{"compound": "non-crystalline In–Ga–Zn oxide with [In]:[Ga]:[Zn] = 3:1:1", "system": "O atom (bonded to 2 In and 1 Ga; 3.07 Å from the defect) at an O vacancy holding two H (charge +2; as one H on metal and a hydroxyl; the missing O was bonded to 2 In and 2 Zn; nearest metals In at 2.0 Å, Zn at 2.2 Å, In at 2.4 Å, Zn at 2.7 Å and Zn at 3.1 Å)", "method": "HSE06 on r²SCAN geometries", "remark": "such values missed their lab check; a learned potential made the glass", "nuclear quadrupole coupling constant C_Q of ¹⁷O [MHz]": 4.11}
{"compound": "gas-phase reaction CH3I⁻ (weakly bound complex) → CH3 + I⁻", "method": "ωB97M-V//ωB97X-D3(BJ)", "remark": "not checked against measurements", "ΔE of dissociation at 0 K [eV]": 0.11}
{"compound": "diffusion of the pair of substitutional As and a vacancy on Si sites along the Σ5 (310)[001] symmetric tilt grain boundary in diamond-cubic Si", "system": "defect charge 0", "method": "DFT (PBEsol)", "remark": "not checked against measurements", "E_seg vs. the same defect in bulk Si (negative = bound) [eV]": -0.83}
{"compound": "wz-Al0.75Sc0.25N with a cation-site Ga concentration of 8.33%", "system": "(0001) film, equibiaxial strain +3%, one SQS realization (Al32Sc12Ga4N48), lowest unconstrained path found for polarization switching in 48 f.u.", "method": "DFT (LDA)", "remark": "not checked against measurements", "ferroelectric switching energy barrier [meV per formula unit]": 51.5}
{"compound": "HfZrO4 (hafnium zirconium oxide)", "space_group": "No. 7", "system": "defect pair of an O monovacancy and a C substitutional on O, polar orthorhombic phase, Hf and Zr in alternate (001) planes, charge -1, spin 1/2, on the O site with 1 Hf and 2 Zr at a mean 2.11 Å and the O site with 2 Hf and 2 Zr at a mean 2.19 Å, about C1 symmetry, nucleus: C with 2 Zr at 2.08 to 2.18 Å and 2 Hf at 2.12 to 2.15 Å, part of the defect, 4.43 Å from the atom with the most spin", "method": "DD-PBE0 on HSE06 geometries", "remark": "this charge is never the stable one", "isotropic ¹³C hyperfine coupling constant [MHz]": 7.46, "¹³C anisotropic hyperfine parameter b (A∥ = a + 2b) [MHz]": 4.75, "Voronoi atomic spin population ρ [electrons]": 0.061}
{"compound": "anatase TiO2", "space_group": "I41/amd", "system": "N on O's site next to N on O's site, charge +2, atom: Ti with 4 O at 1.87 to 1.91 Å and 2 N at 1.99 to 2.14 Å, 2.0 Å from the defect", "method": "DFT (r2SCAN)", "ground-state Bader charge of Ti [e]": 2.20, "change in Ti Bader charge relative to the perfect crystal [e]": -0.13}
{"compound": "InBr + Cl⁻ channel of DEA to gaseous InClBr", "method": "CCSD(T)//ωB97X-D3(BJ)", "remark": "not checked against measurements", "minimum energy thermochemically required for the reaction at 0 K [eV]": -1.70}
{"compound": "gaseous CuCl(CNMe)", "system": "CNMe: methyl isocyanide", "method": "PBE0-D3(BJ)", "dipole moment of the molecule, μ [D]": 10.06, "orbital energy of the HOMO [eV]": -7.02, "calculated HOMO-LUMO separation [eV]": 5.80, "zero-point vibrational energy [kJ/mol]": 128.4, "entropy at 298 K and standard pressure [J/(mol K)]": 335, "strongest IR band position (harmonic) [cm⁻¹]": 2329}
{"compound": "gas-phase reaction ZnClI → ZnCl + I", "method": "a collision-limit estimate on ωB97M(2)//PBE0-D3(BJ)", "remark": "not checked against measurements", "log10(k∞,max/s⁻¹) at 200 °C": -18.7, "log10(k∞,max/s⁻¹) at 300 °C": -12.6, "log10(k∞,max/s⁻¹) at 400 °C": -8.2}
{"compound": "oxidation of the Ge–Ge bond in the Ge model cluster Ge(GeH3)F2-GeH3 by aqueous H2O2", "system": "explicit solvation by 3 extra waters, 1 molar etchant, oxidation in more than one elementary step", "method": "r²SCAN-D4/SMD//B3LYP-D4", "remark": "this method missed its lab check; the change with temperature is unreliable; ωB97M-V's barriers for Ge and SiGe are far above those from measured etch rates", "log10 of the pseudo-first-order Eyring rate constant per bond in s⁻¹ at 80 °C and 1 mol/L etchant": 1.0}
{"compound": "TiSi(210) surface reaction C2H6* → C2H5* + H* (Si-terminated slab, cell edges b < c < a)", "method": "r²SCAN+rVV10//rev-vdW-DF2", "remark": "the same calculation in rev-vdW-DF2 missed its lab check", "forward activation barrier from the adsorbed reactant [eV]": 1.17, "transition-state energy relative to the gas-phase reactant [eV]": 0.76}
{"compound": "isolated neutral Mg–Ag atom pair", "system": "lowest potential curve found, separated-atom asymptote set to zero", "method": "scalar-relativistic PBE0", "remark": "not checked against measurements", "interaction energy at a separation of 0.2 Å [eV]": 10224.2, "interaction energy at a separation of 0.25 Å [eV]": 6275.1, "interaction energy at a separation of 0.3 Å [eV]": 4124.3, "interaction energy at a separation of 0.35 Å [eV]": 2872.3, "interaction energy at a separation of 0.4 Å [eV]": 2058.3, "interaction energy at a separation of 0.45 Å [eV]": 1483.2}